Computed values

Within the learned potential PET-MAD (on structures that it relaxed and DFT didn't), ReBe2 (Fd-3m) (ion: Be, by: vacancy) is found to have an activation energy for Be vacancy hopping (machine-learned force field) of 1.23 eV and an Em(V_Be) for 3D percolation (MLIP) of 1.23 eV. Be4GeRh5 (C2/m, No. 12) (ion: Be, by: vacancy, directions: 1) was studied in a learned potential (on structures that it relaxed and DFT didn't), where its activation energy for Be vacancy hopping (machine-learned force field) equals 1.66 eV. Be2C3W2 (P6_3/mmc, No. 194) (ion: Be, by: vacancy) was studied in the learned potential PET-MAD (on structures that it relaxed and DFT didn't), where its activation energy for Be vacancy hopping (machine-learned force field) equals 0.98 eV.